Computed values

According to HSEsol, tetragonal Rb₈Na₁₆Sb₇AsSe₃₂ (I4̄2m) has a computed band gap with spin-orbit coupling of 2.45 eV, a density of 3.74 g/cm³ and an energy above competing phases of 2 meV/atom. At the r2SCAN+rVV10 level, tetragonal Ag₂CdAlTe₄ (I4̄2m) (without spin polarization) shows a shear modulus of 9.6 GPa and a Young's modulus of 26.9 GPa. According to DFT (r2SCAN), tetragonal CaPd₂Au₄ (I4/mmm) has a bulk modulus of 125 GPa. At the DFT (r2SCAN) level, In5As3S3 (Cm) shows a shear modulus of 20 GPa and a Young's modulus of 51 GPa. According to DFT (r2SCAN), the (010) surface of Na2CN2 (C2/m) has a surface energy of 0.35 J/m². According to DFT (r2SCAN), monoclinic Li₂Ba₂HfS₅ (C2/m) has a magnetic moment of 0.00 μB per atom. At the DFT (r2SCAN) level, the (110) surface of TiTa4Nb4 (I4/mmm) shows an adsorption energy of H by r2SCAN of -1.041 eV. According to DFT (r2SCAN), the (100) face of cubic nickel beryllide (NiBe) (Pm3̄m) (without spin polarization) has a surface energy of 2.80 J/m². At the the study of a defect (r2SCAN+rVV10, against HSE06's band edges) level, a gallium interstitial (Gaᵢ) in beta-stannous sulfide shows a defect's formation energy in mid-gap, under the growth that favours it of 1.98 eV and an interstitial's formation energy in mid-gap, from its element of 1.33 eV. At the r2SCAN+rVV10 level, orthorhombic LaCuGe₂ (Cmcm) shows a volume of 19.9 Å³ per atom. At the DFT (r2SCAN) level, a neutral oxygen monovacancy (V_O) in monoclinic Y₄Al₂O₉ (P2₁/c) (O-rich) shows a formation energy of 6.09 eV. According to r2SCAN+rVV10, tetragonal AgIn₅Te₈ (P4̄2m) has a volume of 35.0 Å³ per atom.